| Crystal | Space group | Case | Method | Result |
|---|---|---|---|---|
| Fe$_3$Al | P4/mmm, No. 123 | copper atom occupying an iron lattice site (next to 4 Al and 10 Fe), 1/24 substitution | DFT-PBEsol | average DOS within approximately ±0.4 eV of the Fermi level 0.986 states/eV per atom; spin polarization ratio near the Fermi energy -17.23 %; net spin magnetic moment per cell 46.46 Bohr magnetons; maximum local spin moment 2.419 Bohr magnetons |
| FeNbF$_6$ | Fm$\bar{3}$m, No. 225 | neutral niobium vacancy, periodic cell with 32 atoms | DFT-r2SCAN | average DOS within approximately ±0.4 eV of the Fermi level 0.240 states/eV per atom; spin polarization ratio near the Fermi energy -98.07 %; net spin magnetic moment per cell 17 Bohr magnetons |
| PdPtGe | P63mc | As substituting for Ge, 1 in 12 | DFT-HSE06 | average DOS within approximately ±0.4 eV of the Fermi level 0.258 states/eV per atom |
| Zr$_2$TaRh | P4/mmm, No. 123 | tin atom occupying a tantalum lattice site, 1/8 substitution | DFT-HSE06 | average DOS within approximately ±0.4 eV of the Fermi level 0.696 states/eV per atom |
| Nb4BSi | P4/mcc | - | DFT-r2SCAN | average DOS within approximately ±0.4 eV of the Fermi level 0.457 states/eV per atom |
| Ti$_2$Cu$_3$Si | P6$_3$/mmc, No. 194 | - | DFT-HSE06 | average DOS within approximately ±0.4 eV of the Fermi level 0.359 states/eV per atom; spin polarization ratio near the Fermi energy 4.67 %; maximum local spin moment 1.186 Bohr magnetons |
| IrCuAl$_2$ | Cmme, No. 67 | gallium atom occupying an aluminum lattice site (14-fold site), 1/24 substitution | DFT-r2SCAN | average DOS within approximately ±0.4 eV of the Fermi level 0.088 states/eV per atom |
| Cu3AsSe4 | I-42m | Ru substituting for Cu (site 2 of 2), 1 in 12 | DFT-HSE06 | average DOS within approximately ±0.4 eV of the Fermi level 0.207 states/eV per atom |